First-principles data

- Lu4N2Te2Se in C2/m: vdW-DF-C09 electron effective mass m* 0.45 m0